Computed values

r²SCAN-D4//ωB97X-D3(BJ) gives the dissociative attachment process e + OsOCl → O + OsCl⁻ in the gas phase (remark: not checked against measurements) a thermochemical reaction threshold ΔE(0 K) of 4.54 eV. CCSD(T)//ωB97X-D3(BJ) gives the gas-phase dissociative ionization e⁻ + GeH3(iBu) → GeH2(iBu) + H⁺ + 2 e⁻ (remark: not checked against measurements) a thermochemical reaction threshold ΔE(0 K) of 17.21 eV. r²SCAN-D4//ωB97X-D3(BJ) gives the gas-phase dissociative ionization e⁻ + ZnCpMe → ZnMe⁺ + Cp + 2 e⁻ (remark: not checked against measurements) a thermochemical reaction threshold ΔE(0 K) of 10.37 eV. r²SCAN-D4//ωB97X-D3(BJ) gives the gas-phase dissociative ionization e⁻ + AlMe2(OSiMe3) → AlMe2⁺ + OSiMe3 + 2 e⁻ (remark: not checked against measurements) a thermochemical reaction threshold ΔE(0 K) of 11.86 eV. PBE0-D3(BJ)//ωB97X-D3(BJ) predicts that the gas-phase dissociative ionization e⁻ + BF3(NCMe) → BF3 + MeCN⁺ + 2 e⁻ (NCMe: acetonitrile) (remark: not checked against measurements) has a thermochemical reaction threshold ΔE(0 K) of 12.12 eV. B2GP-PLYP-D3(BJ)//ωB97X-D3(BJ) gives the gas-phase electron-impact dissociative ionization e + CF<sub>3</sub>SO<sub>3</sub>H → SO<sub>2</sub>(OH)⁺ + CF<sub>3</sub> + 2e (parent molecule: trifluoromethanesulfonic acid) (remark: not checked against measurements) a thermochemical reaction threshold ΔE(0 K) of 12.30 eV. r²SCAN-D4//ωB97X-D3(BJ) gives dissociative ionization of gaseous SiBr<sub>2</sub> into SiBr + Br⁺ + 2 e⁻ by electron impact (remark: not checked against measurements) a thermochemical reaction threshold ΔE(0 K) of 15.54 eV. B2GP-PLYP-D3(BJ)//ωB97X-D3(BJ) predicts that the gas-phase dissociative ionization e⁻ + YF2 → YF⁺ + F + 2 e⁻ (remark: not checked against measurements) has a thermochemical reaction threshold ΔE(0 K) of 12.84 eV. CCSD(T)//ωB97X-D3(BJ) predicts that the gas-phase DEA reaction CF<sub>2</sub>BrCF<sub>2</sub>Br + e⁻ → CF<sub>2</sub>BrCFBr + F⁻ (parent molecule: 1,2-dibromotetrafluoroethane) (remark: not checked against measurements) has a thermochemical reaction threshold ΔE(0 K) of 1.54 eV. CCSD(T)//ωB97X-D3(BJ) predicts that the dissociative attachment process e + VO<sub>2</sub>F → O + VOF⁻ in the gas phase (remark: not checked against measurements; some of this molecule's thresholds have a large triples correction) has a thermochemical reaction threshold ΔE(0 K) of 4.32 eV. CCSD(T)//ωB97X-D3(BJ) gives electron-impact ion-pair formation from gas-phase AsO<sub>2</sub>(OH) giving AsO(OH)⁺ and O⁻ (remark: not checked against measurements) a thermochemical reaction threshold ΔE(0 K) of 12.25 eV. PBE0-D3(BJ)//ωB97X-D3(BJ) gives the gas-phase DEA reaction GeF(OH)<sub>2</sub> + e⁻ → Ge(OH)<sub>2</sub> + F⁻ (remark: not checked against measurements) a thermochemical reaction threshold ΔE(0 K) of -0.11 eV. r²SCAN-D4//ωB97X-D3(BJ) predicts that the gas-phase electron-impact dissociative ionization e + Ir(OH)<sub>3</sub> → Ir(OH)<sub>2</sub>⁺ + OH + 2e (remark: not checked against measurements; includes a large, rough spin-orbit shift) has a thermochemical reaction threshold ΔE(0 K) of 11.89 eV. ωB97M-V//ωB97X-D3(BJ) predicts that gas-phase dissociative attachment (e + TaF<sub>5</sub>(AsH<sub>3</sub>) → F + TaF<sub>4</sub>(AsH<sub>3</sub>)⁻, anion made up of weakly associated fragments) (remark: not checked against measurements) has a thermochemical reaction threshold ΔE(0 K) of 4.29 eV. B2GP-PLYP-D3(BJ)//ωB97X-D3(BJ) gives electron-impact ion-pair formation from gas-phase SiHFBr<sub>2</sub> giving SiFBr<sub>2</sub>⁺ and H⁻ (remark: not checked against measurements) a thermochemical reaction threshold ΔE(0 K) of 11.17 eV. ωB97M-V//ωB97X-D3(BJ) gives the gas-phase dissociative electron attachment e⁻ + ZrCp(OH) → ZrCp + OH⁻ (remark: not checked against measurements; a ground state's spin is unsure) a thermochemical reaction threshold ΔE(0 K) of 3.97 eV.